Calculated properties

Calculations on Re-doped InGaZnO<sub>4</sub> (R3m, 11.1% of Zn sites substituted, 1.4×10²¹ cm⁻³) (crystal with Ga and Zn on separate layers, periodic array of neutral dopants, at the pristine r2SCAN lattice, dopant site point group 1, spin-orbit coupling not included) with HSE06 on r2SCAN geometries (remark: not checked against measurements; another form is close in energy, and other methods may prefer it) yield a calculated mean energy of the third-lowest majority-spin Re d level in the gap (above the valence band edge) of 2.39 eV, a calculated bottom of the third-lowest majority-spin Re d level in the gap (above the valence band edge) of 2.31 eV, a calculated top of the third-lowest majority-spin Re d level in the gap (above the valence band edge) of 2.45 eV, a filling of the third-lowest majority-spin Re d level in the gap of 100 % and a share on Re of the third-lowest majority-spin Re d level in the gap of 62 %.